DFT results

We ran isotropic Eliashberg theory in r²SCAN on HfTaC2 (R-3m, no. 166) and found that its r2SCAN-based critical temperature within the isotropic Migdal–Eliashberg formalism is 3.6 K.
As measured, TiN (Fm-3m) has a superconducting temperature of 4.8 K (fcc). We ran isotropic Eliashberg theory in r²SCAN on rock-salt titanium nitride and found that its r2SCAN-based critical temperature within the isotropic Migdal–Eliashberg formalism is 11.6 K.